Simulation summary

According to r2SCAN+rVV10, Na4BeCl6 (space group Cc) has a density of states effective mass for electrons of 0.45 m₀, an effective conduction band density of states (300 K) of 7.6e+18 cm⁻³, an energy separation to the next conduction band of 1.05 eV, a hole effective mass mp* of 24 m₀, a hole density-of-states effective mass of 11 m₀ and an effective valence band density of states (300 K) of 9.7e+20 cm⁻³.

According to r²SCAN, K5O2Cl (space group I4/mcm) has a density of states effective mass for electrons of 0.49 m₀, an effective conduction band density of states (300 K) of 8.6e+18 cm⁻³, an energy separation to the next conduction band of 1.13 eV, a hole effective mass mp* of 11 m₀, a hole density-of-states effective mass of 17 m₀ and an effective valence band density of states (300 K) of 1.8e+21 cm⁻³.

According to r²SCAN, Mo2PrCsO8 (space group Pccm) has a density of states effective mass for electrons of 3.4 m₀, an effective conduction band density of states (300 K) of 1.6e+20 cm⁻³, an energy separation to the next conduction band of 0.17 eV, a hole effective mass mp* of 3.5 m₀, a hole density-of-states effective mass of 9.9 m₀ and an effective valence band density of states (300 K) of 7.8e+20 cm⁻³.

At the r2SCAN+rVV10 level, C22H28MnN6O10S2 (space group P-1) shows a density of states effective mass for electrons of 4.1 m₀, an effective conduction band density of states (300 K) of 2.1e+20 cm⁻³, an energy separation to the next conduction band of the same spin of 0.26 eV, a separation between the spin-up and spin-down conduction band minima of 0.00 eV, a hole density-of-states effective mass of 11 m₀ and an effective valence band density of states (300 K) of 9.6e+20 cm⁻³.

According to r²SCAN, PbAs2O6 (space group P-31m) has a density of states effective mass for electrons of 0.38 m₀, an effective conduction band density of states (300 K) of 5.8e+18 cm⁻³, an energy separation to the next conduction band of 2.07 eV, a hole effective mass mp* of 0.65 m₀, a hole density-of-states effective mass of 1.1 m₀ and an effective valence band density of states (300 K) of 2.9e+19 cm⁻³.

According to r²SCAN, RhLiS2 (space group P-3m1) has a density of states effective mass for electrons of 3.2 m₀, an effective conduction band density of states (300 K) of 1.4e+20 cm⁻³, an energy separation to the next conduction band of 0.00 eV, a hole effective mass mp* of 1.2 m₀, a hole density-of-states effective mass of 5.8 m₀ and an effective valence band density of states (300 K) of 3.5e+20 cm⁻³.

At the r2SCAN+U level, CeAgP4O12 (space group P21/c) shows a density of states effective mass for electrons of 35 m₀, an effective conduction band density of states (300 K) of 5.1e+21 cm⁻³, an energy separation to the next conduction band of the same spin of 0.00 eV, a separation between the spin-up and spin-down conduction band minima of 0.60 eV, a hole density-of-states effective mass of 21 m₀ and an effective valence band density of states (300 K) of 2.5e+21 cm⁻³.

According to r²SCAN, ordered Ba0.5Sr0.5BrF (space group P4mm) has a density of states effective mass for electrons of 0.61 m₀, an effective conduction band density of states (300 K) of 1.2e+19 cm⁻³, an energy separation to the next conduction band of 0.45 eV, a hole effective mass mp* of 3.7 m₀, a hole density-of-states effective mass of 5.8 m₀ and an effective valence band density of states (300 K) of 3.5e+20 cm⁻³.

According to r2SCAN+U, Ti8MgO16 (space group P1) has a density of states effective mass for electrons of 2.7 m₀, an effective conduction band density of states (300 K) of 1.1e+20 cm⁻³, an energy separation to the next conduction band of the same spin of 0.17 eV, a separation between the spin-up and spin-down conduction band minima of 0.07 eV, a hole effective mass mp* of 4.7 m₀ and a hole density-of-states effective mass of 3.3 m₀.

According to r2SCAN+rVV10, Sn2Fr3Br7 (space group I4/mmm) has a density of states effective mass for electrons of 0.79 m₀, an effective conduction band density of states (300 K) of 1.8e+19 cm⁻³, an energy separation to the next conduction band of 0.00 eV, a hole effective mass mp* of 0.15 m₀, a hole density-of-states effective mass of 0.43 m₀ and an effective valence band density of states (300 K) of 7e+18 cm⁻³.

At the r2SCAN+U level, VCr3Na4O8 (space group R-3m) shows a density of states effective mass for electrons of 8.4 m₀, an effective conduction band density of states (300 K) of 6.1e+20 cm⁻³, an energy separation to the next conduction band of the same spin of 0.94 eV, a hole effective mass mp* of 5.6 m₀, a hole density-of-states effective mass of 8.1 m₀ and an effective valence band density of states (300 K) of 5.8e+20 cm⁻³.

According to r2SCAN+rVV10, Na2MgSe2 (space group Ibam) has a density of states effective mass for electrons of 0.24 m₀, an effective conduction band density of states (300 K) of 3e+18 cm⁻³, an energy separation to the next conduction band of 1.18 eV, a hole effective mass mp* of 1.5 m₀, a hole density-of-states effective mass of 4.0 m₀ and an effective valence band density of states (300 K) of 2e+20 cm⁻³.

According to r²SCAN, Ga2RaAs2O7 (space group R32) has a density of states effective mass for electrons of 6.6 m₀, an effective conduction band density of states (300 K) of 4.3e+20 cm⁻³, an energy separation to the next conduction band of 0.54 eV, a hole effective mass mp* of 4.4 m₀, a hole density-of-states effective mass of 6.1 m₀ and an effective valence band density of states (300 K) of 3.7e+20 cm⁻³.

At the r2SCAN+rVV10 level, C6H15N3O10P2 (space group P21) shows a density of states effective mass for electrons of 13 m₀, an effective conduction band density of states (300 K) of 1.2e+21 cm⁻³, an energy separation to the next conduction band of 0.00 eV, a hole effective mass mp* of 12 m₀, a hole density-of-states effective mass of 8.0 m₀ and an effective valence band density of states (300 K) of 5.7e+20 cm⁻³.

According to r2SCAN+rVV10, C5H9N2O8Tb (space group C2221) has a density of states effective mass for electrons of 9.0 m₀, an effective conduction band density of states (300 K) of 6.8e+20 cm⁻³, an energy separation to the next conduction band of 0.01 eV, a hole effective mass mp* of 6.8 m₀, a hole density-of-states effective mass of 7.0 m₀ and an effective valence band density of states (300 K) of 4.6e+20 cm⁻³.

At the r2SCAN+rVV10 level, C17H14N4OS (space group P-1) shows a density of states effective mass for electrons of 4.7 m₀, an effective conduction band density of states (300 K) of 2.6e+20 cm⁻³, an energy separation to the next conduction band of 0.04 eV, a hole effective mass mp* of 3.3 m₀, a hole density-of-states effective mass of 5.6 m₀ and an effective valence band density of states (300 K) of 3.3e+20 cm⁻³.

At the r2SCAN+U+rVV10 level, CrBa2Cl6 (space group P21/c) shows a density of states effective mass for electrons of 7.9 m₀, an effective conduction band density of states (300 K) of 5.6e+20 cm⁻³, an energy separation to the next conduction band of the same spin of 0.00 eV, a separation between the spin-up and spin-down conduction band minima of 1.63 eV, a hole effective mass mp* of 34 m₀ and a hole density-of-states effective mass of 8.3 m₀.

At the r²SCAN level, FeNaSe2 (space group C2/c) shows a density of states effective mass for electrons of 5.5 m₀, an effective conduction band density of states (300 K) of 3.3e+20 cm⁻³, an energy separation to the next conduction band of the same spin of 0.06 eV, a hole effective mass mp* of 1.8 m₀, a hole density-of-states effective mass of 5.3 m₀ and an effective valence band density of states (300 K) of 3e+20 cm⁻³.

According to r2SCAN+U, CoV3P4O16 (space group P1) has a density of states effective mass for electrons of 3.4 m₀, an effective conduction band density of states (300 K) of 1.6e+20 cm⁻³, an energy separation to the next conduction band of the same spin of 0.32 eV, a separation between the spin-up and spin-down conduction band minima of 1.05 eV, a hole effective mass mp* of 7.5 m₀ and a hole density-of-states effective mass of 5.6 m₀.

According to r2SCAN+rVV10, C15H14N4O (space group P21) has a density of states effective mass for electrons of 5.8 m₀, an effective conduction band density of states (300 K) of 3.5e+20 cm⁻³, an energy separation to the next conduction band of 0.10 eV, a hole effective mass mp* of 2.9 m₀, a hole density-of-states effective mass of 3.3 m₀ and an effective valence band density of states (300 K) of 1.5e+20 cm⁻³.

According to r2SCAN+U, Y2MnO8As (space group I-4m2) has a density of states effective mass for electrons of 12 m₀, an effective conduction band density of states (300 K) of 1.1e+21 cm⁻³, an energy separation to the next conduction band of the same spin of 0.41 eV, a hole effective mass mp* of 16 m₀, a hole density-of-states effective mass of 10 m₀ and an effective valence band density of states (300 K) of 8.5e+20 cm⁻³.

According to r2SCAN+rVV10, C12H24Al2F12N24Zn3 (space group R-3) has a density of states effective mass for electrons of 13 m₀, an effective conduction band density of states (300 K) of 1.2e+21 cm⁻³, an energy separation to the next conduction band of 0.00 eV, a hole effective mass mp* of 11 m₀, a hole density-of-states effective mass of 11 m₀ and an effective valence band density of states (300 K) of 8.7e+20 cm⁻³.

At the r²SCAN level, Li2Zn(CO3)2 (space group R-3) shows a density of states effective mass for electrons of 0.82 m₀, an effective conduction band density of states (300 K) of 1.8e+19 cm⁻³, an energy separation to the next conduction band of 1.55 eV, a hole effective mass mp* of 3.0 m₀, a hole density-of-states effective mass of 11 m₀ and an effective valence band density of states (300 K) of 9.4e+20 cm⁻³.

According to r²SCAN, BaGe2F6 (space group C2/c) has a density of states effective mass for electrons of 6.5 m₀, an effective conduction band density of states (300 K) of 4.2e+20 cm⁻³, an energy separation to the next conduction band of 0.00 eV, a hole effective mass mp* of 2.4 m₀, a hole density-of-states effective mass of 2.9 m₀ and an effective valence band density of states (300 K) of 1.3e+20 cm⁻³.

According to r2SCAN+rVV10, Mn2Na3Se4 (space group C2/c) has a density of states effective mass for electrons of 4.7 m₀, an effective conduction band density of states (300 K) of 2.6e+20 cm⁻³, an energy separation to the next conduction band of the same spin of 0.02 eV, a hole effective mass mp* of 8.8 m₀, a hole density-of-states effective mass of 9.3 m₀ and an effective valence band density of states (300 K) of 7.1e+20 cm⁻³.

At the r²SCAN level, Ba2H3F (space group Pmc21) shows a density of states effective mass for electrons of 1.6 m₀, an effective conduction band density of states (300 K) of 5.1e+19 cm⁻³, an energy separation to the next conduction band of 0.00 eV, a hole effective mass mp* of 3.3 m₀, a hole density-of-states effective mass of 5.3 m₀ and an effective valence band density of states (300 K) of 3e+20 cm⁻³.

At the r2SCAN+rVV10 level, MgAgFrS2 (space group Cmme) shows a density of states effective mass for electrons of 0.77 m₀, an effective conduction band density of states (300 K) of 1.7e+19 cm⁻³, an energy separation to the next conduction band of 0.32 eV, a hole effective mass mp* of 0.79 m₀, a hole density-of-states effective mass of 2.2 m₀ and an effective valence band density of states (300 K) of 8e+19 cm⁻³.

At the r2SCAN+U level, CoLaB3O7 (space group Cmme) shows a density of states effective mass for electrons of 4.1 m₀, an effective conduction band density of states (300 K) of 2.1e+20 cm⁻³, an energy separation to the next conduction band of the same spin of 0.15 eV, a hole effective mass mp* of 4.0 m₀, a hole density-of-states effective mass of 6.7 m₀ and an effective valence band density of states (300 K) of 4.3e+20 cm⁻³.

At the r²SCAN level, GaTl2LiF6 (space group Fm-3m) shows a density of states effective mass for electrons of 1.2 m₀, an effective conduction band density of states (300 K) of 3.3e+19 cm⁻³, an energy separation to the next conduction band of 1.23 eV, a hole effective mass mp* of 2.0 m₀, a hole density-of-states effective mass of 10 m₀ and an effective valence band density of states (300 K) of 8e+20 cm⁻³.

At the r²SCAN level, V2Pt3S8 (space group Pbam) shows a density of states effective mass for electrons of 1.5 m₀, an effective conduction band density of states (300 K) of 4.8e+19 cm⁻³, an energy separation to the next conduction band of 0.00 eV, a hole effective mass mp* of 1.3 m₀, a hole density-of-states effective mass of 1.9 m₀ and an effective valence band density of states (300 K) of 6.4e+19 cm⁻³.

At the r2SCAN+U level, CsNi(SeO4)2 (space group R-3) shows a density of states effective mass for electrons of 9.5 m₀, an effective conduction band density of states (300 K) of 7.4e+20 cm⁻³, an energy separation to the next conduction band of the same spin of 1.96 eV, a hole effective mass mp* of 14 m₀, a hole density-of-states effective mass of 13 m₀ and an effective valence band density of states (300 K) of 1.1e+21 cm⁻³.

At the r2SCAN+rVV10 level, In2Cs4S5 (space group P-1) shows a density of states effective mass for electrons of 0.38 m₀, an effective conduction band density of states (300 K) of 5.9e+18 cm⁻³, an energy separation to the next conduction band of 0.75 eV, a hole effective mass mp* of 9.1 m₀, a hole density-of-states effective mass of 6.2 m₀ and an effective valence band density of states (300 K) of 3.8e+20 cm⁻³.